First-principles data

Formula & Symmetry & Theory & Remark & Result \\
\hline
Mn7Rh3 & I41md & r2SCAN & the magnetic order is undecided & maximum local moment m_max 3.78 Bohr magnetons; magnetization 0.33 T; Fermi-level spin polarization magnitude 18 %; energy advantage of parallel spin alignment over the best alternative arrangement -354 meV per magnetic atom \\
W3Mo2F15 & R-3m & r2SCAN+U & - & maximum local moment m_max 1.74 Bohr magnetons; magnetization 0.00 T; energy advantage of parallel spin alignment over the best alternative arrangement -105 meV per magnetic atom \\
AgAuF5 & Imma & r2SCAN & - & maximum local moment m_max 0.47 Bohr magnetons; magnetization 0.00 T; energy advantage of parallel spin alignment over the best alternative arrangement -79 meV per magnetic atom \\
CaNi4Cu & P-6m2 & r2SCAN & - & maximum local moment m_max 0.57 Bohr magnetons; magnetization 0.26 T; Fermi-level spin polarization magnitude 59 %; energy advantage of parallel spin alignment over the best alternative arrangement 29 meV per magnetic atom \\